Computed values

Q: What does a constant relaxation time in r2SCAN with spin-orbit coupling give for Na2AuBi in Cmcm (temperature: 600, doping: 19)?
A: The Seebeck coefficient at 600 K and an electron concentration of 10¹⁹ cm⁻³ in the constant relaxation time approximation is -257 uV/K and the thermopower at 600 K for 10¹⁹ cm⁻³ hole doping within the constant scattering time approximation is 302 uV/K.